- SrCu2GeSe4 (Ama2), lanthanum substituting for strontium: HSE06 (remark: further charges may be stable) E(+1/−1) - E_VBM 1.62 eV, E_CBM - E(+1/−1) 0.08 eV
- BaAu2P4 (Fddd), gold vacancy defect: r2SCAN with HSE06 band edges number of unpaired electrons in the 0 charge state 1, number of unpaired electrons in the -1 charge state 0.00
- V3Fe (Pm-3n), (1 1 1) surface, outermost layer 3 V, subsurface Fe: r2SCAN work function φ 3.79 eV
- pyrochlore Sc2Si2O7 (Fd-3m), (110) surface, ending in half a plane of ScSi over 2 O, from the bulk band edges: r2SCAN CBM depth below vacuum 2.47 eV
- α-gadolinium molybdate, neutral molybdenum vacancy defect, 4e site (0, 0.88, 0.25), under Mo-rich conditions: r2SCAN unrelaxed E_form 17.51 eV, net moment change -2 μ_B
- Cu3Si (tricopper silicide) (Pm-3m), (1 1 0) surface, outermost layer a half layer of CuSi, subsurface 2 Cu: r2SCAN Cu surface-atom displacement along the outward normal, referenced to the slab center -0.11 angstrom, Si surface-atom displacement along the outward normal, referenced to the slab center -0.20 angstrom
- MgNb3O8 (Cm), (4 0 -1) surface, outermost layer 0.5 O (out of 2 O), subsurface O, from the bulk band edges: r2SCAN valence band maximum below the vacuum level 4.33 eV
- Cd2Sn2AsP3 (C2), P vacancy, site 4c at 0.25 0.26 0.74: r2SCAN+rVV10 with HSE06 band edges (remark: further charges may be stable) E(0/−1) - E_VBM 0.72 eV, E_CBM - E(0/−1) 0.24 eV
- triclinic La2W2O9, nitrogen substituting for oxygen, on the 2i (0.49, 0.15, 0.72) site: HSE06 (remark: further charges may be stable) E(+3/+2) - E_VBM 1.64 eV, E_CBM - E(+3/+2) 2.85 eV, E(+2/+1) - E_VBM 1.70 eV, E_CBM - E(+2/+1) 2.79 eV, E(+1/−1) - E_VBM 2.18 eV, E_CBM - E(+1/−1) 2.30 eV
- Nd2HgO4 (C2/m), (100) surface, ending in O over O and NdHg, from the bulk band edges: HSE06 (remark: 4f levels left out) CBM depth below vacuum 3.10 eV
- Te4O9 (R-3), (0001) surface, outermost layer 3 O, subsurface 3 Te, 3 O and 3 O, from the bulk band edges: HSE06 CBM depth below vacuum 3.82 eV
- YMgInS4 (Imma), lithium substituting for magnesium: HSE06 E(+3/−1) - E_VBM 0.58 eV, E_CBM - E(+3/−1) 1.14 eV
- Lu3Ga5O12 (Ia-3d), Cl on O's site: r2SCAN with HSE06 band edges number of unpaired electrons in the +1 charge state 0.00, number of unpaired electrons in the 0 charge state 1, number of unpaired electrons in the -1 charge state 0.00
- HfVO4 (I41md), (1 1 0) surface, outermost layer O, subsurface O and HfV, from the bulk band edges: HSE06 CBM depth below vacuum 4.90 eV
- YMn4Al8 (I4/mmm), (1 0 0) surface, outermost layer Al, subsurface Al and 4 Mn: r2SCAN work function φ 4.46 eV
- AgF (Pm-3m), (100) surface, ending in half a plane of F over Ag: r2SCAN surface energy γ 0.50 J/m^2